{"compound": "α-cristobalite SiO2(101) with a single-silanol density of 4.9 nm⁻²", "system": "reaction O-WF5* + iPrOH → O-WF4(OiPr)* + HF (co-reactant's ligand exchange; following O-H* + WF6 → O-WF5* + HF; the grafted W is bonded to one O of the surface), 1.63 nm² supercell", "method": "transition-state theory on HSE06-D3(BJ)//r²SCAN+rVV10 with a ωB97M-V cluster correction", "remark": "r2SCAN+rVV10 missed its lab check on barriers", "log_10 r for barrier crossing from the gas phase (r in s⁻¹ per unoccupied site, p = 1 Torr, T = 100 °C)": -1.9, "log_10 r for barrier crossing from the gas phase (r in s⁻¹ per unoccupied site, p = 1 Torr, T = 200 °C)": -1.5, "log_10 r for barrier crossing from the gas phase (r in s⁻¹ per unoccupied site, p = 1 Torr, T = 300 °C)": -1.2, "log_10 r for barrier crossing from the gas phase (r in s⁻¹ per unoccupied site, p = 1 Torr, T = 400 °C)": -0.9, "log10 k for the surface reaction of the adsorbed reactant (k in s⁻¹, 100 °C)": -1.8, "log10 k for the surface reaction of the adsorbed reactant (k in s⁻¹, 200 °C)": 1.2}
{"compound": "H-terminated Si(110) (one H per surface Si atom)", "system": "reaction Si-H* + InMe3 → Si-InMe2* + CH4 (ligand exchange on a hydrogen-ended surface), 1.25 nm² supercell", "method": "transition-state theory on HSE06-D3(BJ)//r²SCAN+rVV10 with a CCSD(T) cluster correction", "remark": "not checked against measurements", "log_10 r for barrier crossing from the gas phase (r in s⁻¹ per unoccupied site, p = 1 Torr, T = 100 °C)": -13.9, "log_10 r for barrier crossing from the gas phase (r in s⁻¹ per unoccupied site, p = 1 Torr, T = 200 °C)": -11.0, "log_10 r for barrier crossing from the gas phase (r in s⁻¹ per unoccupied site, p = 1 Torr, T = 300 °C)": -9.0, "log_10 r for barrier crossing from the gas phase (r in s⁻¹ per unoccupied site, p = 1 Torr, T = 400 °C)": -7.6, "log10 k for the surface reaction of the adsorbed reactant (k in s⁻¹, 100 °C)": -7.8, "log10 k for the surface reaction of the adsorbed reactant (k in s⁻¹, 200 °C)": -3.5}
{"compound": "(100) germanium with a 2×1 dimer reconstruction and every dimer atom singly I-terminated", "system": "etch step (*Ge)2(*GeI)GeI + HI(g) → (*Ge)2GeI2 + *GeHI (HI breaking the Ge-Ge dimer bond), 1.28 nm² surface cell", "method": "transition-state theory on RPBE//r²SCAN+rVV10", "remark": "r2SCAN+rVV10 missed its lab check on barriers", "common logarithm of the rate in s⁻¹ per empty site for crossing the barrier from the gas at 1 Torr and 25 °C": -46.7, "common logarithm of the rate in s⁻¹ per empty site for crossing the barrier from the gas at 1 Torr and 250 °C": -25.4, "common logarithm of the rate in s⁻¹ per empty site for crossing the barrier from the gas at 1 Torr and 600 °C": -13.9}
{"compound": "hydroxylated bixbyite In2O3(111), OH_br density = 3.4 nm⁻² (br = bridging)", "system": "reaction OH* + N2H4 → NHNH2* + H2O (surface group's replacement), 1.78 nm² surface cell", "method": "transition-state theory on RPBE//r²SCAN+rVV10", "remark": "not checked against measurements; the barrier may be largely the molecule's release from another site", "lg(r/s⁻¹) per free surface site, gas → TS, 1 Torr, 300 °C": -0.9, "lg(r/s⁻¹) per free surface site, gas → TS, 1 Torr, 400 °C": -0.5, "log10 k (s⁻¹) for barrier crossing from the adsorbed state, 100 °C": 4.0, "log10 k (s⁻¹) for barrier crossing from the adsorbed state, 200 °C": 6.0, "log10 k (s⁻¹) for barrier crossing from the adsorbed state, 300 °C": 7.3, "log10 k (s⁻¹) for barrier crossing from the adsorbed state, 400 °C": 8.3}
{"compound": "clean GaP(110) surface", "system": "reaction SbH3(g) → SbH2* + H* (dissociative adsorption; SbH2 goes to the Ga atom and H to the P atom) at two bonded surface atoms (bare Ga and bare P), 1.25 nm² supercell", "method": "transition-state theory on RPBE//r²SCAN+rVV10", "remark": "r2SCAN+rVV10 missed its lab check on barriers", "log_10 r for barrier crossing from the gas phase (r in s⁻¹ per unoccupied site, p = 1 Torr, T = 400 °C)": -4.3, "log_10 r for barrier crossing from the gas phase (r in s⁻¹ per unoccupied site, p = 1 Torr, T = 550 °C)": -3.0, "log_10 r for barrier crossing from the gas phase (r in s⁻¹ per unoccupied site, p = 1 Torr, T = 700 °C)": -2.0}
{"compound": "β-Si3N4(10-10) with a mixed termination of 4.5 NH2 nm⁻² and 4.5 NH nm⁻²", "system": "etch step (*N)2SiF2 + HF(g) → (*N)SiF3 + *NH (HF breaking the Si-N back bond, with a neighbouring group of the surface as the proton's relay; once the site has reacted with 1 HF), 1.32 nm² surface cell", "method": "transition-state theory on rev-vdW-DF2//r²SCAN+rVV10", "remark": "r2SCAN+rVV10 missed its lab check on barriers", "common logarithm of the rate in s⁻¹ per empty site for crossing the barrier from the gas at 1 Torr and 250 °C": -3.7, "common logarithm of the rate in s⁻¹ per empty site for crossing the barrier from the gas at 1 Torr and 600 °C": -1.0, "log₁₀ of the surface reaction rate constant k (s⁻¹) from the adsorbed state at 25 °C": -13.2, "log₁₀ of the surface reaction rate constant k (s⁻¹) from the adsorbed state at 250 °C": -2.1, "log₁₀ of the surface reaction rate constant k (s⁻¹) from the adsorbed state at 600 °C": 3.8}
{"compound": "bare rutile TiO2(110)", "system": "etch step *TiF + HF(g) → *TiF-F + H (on 1 O) (HF splitting its H-F bond; once the site has reacted with 1 HF), 1.15 nm² cell", "method": "transition-state theory on r²SCAN+rVV10", "remark": "not checked against measurements; a higher saddle may lie on the way; sensitive to the slab's thickness", "log10 of the pseudo-first-order rate constant in s⁻¹ per free site, from the gas at 1 Torr and 250 °C": 2.5, "log10 of the pseudo-first-order rate constant in s⁻¹ per free site, from the gas at 1 Torr and 600 °C": 2.6, "log10 k (k in s⁻¹) at 25 °C, starting from the adsorbed state": -2.4, "log10 k (k in s⁻¹) at 250 °C, starting from the adsorbed state": 4.4, "log10 k (k in s⁻¹) at 600 °C, starting from the adsorbed state": 8.0}
{"compound": "Cu(100) clean surface", "system": "reaction N2H4 → NHNH2* + H* (dissociative adsorption), 1.01 nm² surface cell", "method": "transition-state theory on rev-vdW-DF2//r²SCAN+rVV10", "remark": "r2SCAN+rVV10 missed its lab check on barriers", "lg(r/s⁻¹) per free surface site, gas → TS, 1 Torr, 200 °C": 1.7, "lg(r/s⁻¹) per free surface site, gas → TS, 1 Torr, 300 °C": 1.6, "lg(r/s⁻¹) per free surface site, gas → TS, 1 Torr, 400 °C": 1.6, "log10 k (s⁻¹) for barrier crossing from the adsorbed state, 100 °C": 1.2, "log10 k (s⁻¹) for barrier crossing from the adsorbed state, 200 °C": 3.7, "log10 k (s⁻¹) for barrier crossing from the adsorbed state, 300 °C": 5.3}
{"compound": "CuCl(110)", "system": "ligand transfer Cl* + Zn(CH3)2 → CH3* + ZnCl(CH3), which hands CH3 to a top Cu atom (originally bonded to 3 Cl), 1.60 nm² cell", "method": "transition-state theory on ωB97M-V//r²SCAN+rVV10", "remark": "r2SCAN+rVV10 missed its lab check on barriers; a lower path may exist; the products lie above the transition state; the whole slab distorted, so it may not be the real surface", "log10 of the pseudo-first-order rate constant in s⁻¹ per free site, from the gas at 1 Torr and 150 °C": -4.2, "log10 of the pseudo-first-order rate constant in s⁻¹ per free site, from the gas at 1 Torr and 250 °C": -3.1, "log10 of the pseudo-first-order rate constant in s⁻¹ per free site, from the gas at 1 Torr and 350 °C": -2.4, "log10 k (k in s⁻¹) at 150 °C, starting from the adsorbed state": 5.3, "log10 k (k in s⁻¹) at 250 °C, starting from the adsorbed state": 6.9, "log10 k (k in s⁻¹) at 350 °C, starting from the adsorbed state": 8.0}
{"compound": "clean GaAs(110) surface", "system": "reaction Bi(CH3)3(g) → Bi(CH3)2* + CH3* (dissociative adsorption; Bi(CH3)2 goes to the As atom and CH3 to the Ga atom) at two bonded surface atoms (bare Ga and bare As), 1.35 nm² surface cell", "method": "transition-state theory on rev-vdW-DF2//r²SCAN+rVV10", "remark": "r2SCAN+rVV10 missed its lab check on barriers", "lg(r/s⁻¹) per free surface site, gas → TS, 1 Torr, 400 °C": -3.6, "lg(r/s⁻¹) per free surface site, gas → TS, 1 Torr, 550 °C": -2.8, "lg(r/s⁻¹) per free surface site, gas → TS, 1 Torr, 700 °C": -2.3, "log10 k (s⁻¹) for barrier crossing from the adsorbed state, 400 °C": 3.8, "log10 k (s⁻¹) for barrier crossing from the adsorbed state, 550 °C": 5.4, "log10 k (s⁻¹) for barrier crossing from the adsorbed state, 700 °C": 6.5}
{"compound": "H-covered Ge(001)-2×1", "system": "reaction GeH4(g) + H* → GeH3* + H2(g) (exchange with a surface group; the molecule's Ge atom gives one of its own H atoms to the leaving group, and takes the surface's) at a surface Sn atom next to Ge, 2.56 nm² cell", "method": "transition-state theory on HSE06-D3(BJ)//r²SCAN+rVV10", "remark": "not checked against measurements", "lg(r/s⁻¹) per free surface site, gas → TS, 1 Torr, 300 °C": -11.4, "lg(r/s⁻¹) per free surface site, gas → TS, 1 Torr, 400 °C": -8.9, "lg(r/s⁻¹) per free surface site, gas → TS, 1 Torr, 500 °C": -7.1, "log10 k (s⁻¹) for barrier crossing from the adsorbed state, 300 °C": -4.6, "log10 k (s⁻¹) for barrier crossing from the adsorbed state, 400 °C": -1.9, "log10 k (s⁻¹) for barrier crossing from the adsorbed state, 500 °C": 0.1}
{"compound": "Si0.5Ge0.5(100)-(2×1):H surface (one H per dimer atom)", "system": "reaction Si-H* + AlCl3 → Si-AlCl2* + HCl (ligand exchange on a hydrogen-ended surface), 1.22 nm² surface cell", "method": "transition-state theory on HSE06-D3(BJ)//r²SCAN+rVV10", "remark": "not checked against measurements; one random arrangement of the alloy; the products lie above the transition state", "lg(r/s⁻¹) per free surface site, gas → TS, 1 Torr, 200 °C": -3.0, "lg(r/s⁻¹) per free surface site, gas → TS, 1 Torr, 300 °C": -2.1, "lg(r/s⁻¹) per free surface site, gas → TS, 1 Torr, 400 °C": -1.4, "log10 k (s⁻¹) for barrier crossing from the adsorbed state, 100 °C": -5.2, "log10 k (s⁻¹) for barrier crossing from the adsorbed state, 200 °C": -1.3, "log10 k (s⁻¹) for barrier crossing from the adsorbed state, 300 °C": 1.2}
{"compound": "amorphous InGaZnO4 with a surface OH concentration of 6.9 per nm²", "system": "reaction O-H* + Si2Cl6 → O-Si(SiCl3)Cl2* + HCl (first ligand exchange; SiCl3 = trichlorosilyl), 1.16 nm² surface cell", "method": "transition-state theory on rev-vdW-DF2//r²SCAN+rVV10", "remark": "r2SCAN+rVV10 missed its lab check on barriers; a barrierless path may exist; a higher saddle may lie on the way; a lower path may exist; one patch of a glass that a learned potential made", "lg(r/s⁻¹) per free surface site, gas → TS, 1 Torr, 100 °C": 3.9, "lg(r/s⁻¹) per free surface site, gas → TS, 1 Torr, 200 °C": 3.0, "lg(r/s⁻¹) per free surface site, gas → TS, 1 Torr, 300 °C": 2.4, "lg(r/s⁻¹) per free surface site, gas → TS, 1 Torr, 400 °C": 2.0}
{"compound": "adsorbate-free AlAs(001)-c(4×4)β", "system": "reaction PH3(g) → PH2* + H* (dissociative adsorption) at the two atoms of one dimer (bare As and bare As), mid-block dimer, 1.28 nm² cell", "method": "transition-state theory on HSE06-D3(BJ)//r²SCAN+rVV10", "remark": "r2SCAN+rVV10 missed its lab check on barriers", "log_10 r for barrier crossing from the gas phase (r in s⁻¹ per unoccupied site, p = 1 Torr, T = 400 °C)": -8.8, "log_10 r for barrier crossing from the gas phase (r in s⁻¹ per unoccupied site, p = 1 Torr, T = 550 °C)": -6.6, "log_10 r for barrier crossing from the gas phase (r in s⁻¹ per unoccupied site, p = 1 Torr, T = 700 °C)": -5.0, "log10 k for the surface reaction of the adsorbed reactant (k in s⁻¹, 400 °C)": -2.0, "log10 k for the surface reaction of the adsorbed reactant (k in s⁻¹, 550 °C)": 0.5, "log10 k for the surface reaction of the adsorbed reactant (k in s⁻¹, 700 °C)": 2.3}
{"compound": "(NH2 + H)/GaN(10-10) at a coverage of one NH2 on each surface Ga and one H on each surface N", "system": "reaction NH2* + MeOH → OMe* + NH3 (surface group's replacement), 0.99 nm² supercell", "method": "transition-state theory on rev-vdW-DF2//r²SCAN+rVV10", "remark": "not checked against measurements", "log_10 r for barrier crossing from the gas phase (r in s⁻¹ per unoccupied site, p = 1 Torr, T = 100 °C)": -4.6, "log_10 r for barrier crossing from the gas phase (r in s⁻¹ per unoccupied site, p = 1 Torr, T = 200 °C)": -3.4, "log_10 r for barrier crossing from the gas phase (r in s⁻¹ per unoccupied site, p = 1 Torr, T = 300 °C)": -2.6, "log_10 r for barrier crossing from the gas phase (r in s⁻¹ per unoccupied site, p = 1 Torr, T = 400 °C)": -2.1, "log10 k for the surface reaction of the adsorbed reactant (k in s⁻¹, 100 °C)": -1.5, "log10 k for the surface reaction of the adsorbed reactant (k in s⁻¹, 200 °C)": 1.3}
{"compound": "β-ZrF4(100) slab", "system": "ligand transfer F* + SiCl4 → Cl* + SiFCl3, which hands Cl to a top Zr atom (originally bonded to 6 F; already with 1 Cl in place of as many F), 1.54 nm² surface cell", "method": "transition-state theory on HSE06-D3(BJ)//r²SCAN+rVV10", "remark": "r2SCAN+rVV10 missed its lab check on barriers", "log10 of the pseudo-first-order rate constant in s⁻¹ per free site, from the gas at 1 Torr and 150 °C": -4.5, "log10 of the pseudo-first-order rate constant in s⁻¹ per free site, from the gas at 1 Torr and 250 °C": -3.6, "log10 of the pseudo-first-order rate constant in s⁻¹ per free site, from the gas at 1 Torr and 350 °C": -2.9, "log10 k (k in s⁻¹) at 150 °C, starting from the adsorbed state": 0.9, "log10 k (k in s⁻¹) at 250 °C, starting from the adsorbed state": 2.9, "log10 k (k in s⁻¹) at 350 °C, starting from the adsorbed state": 4.2}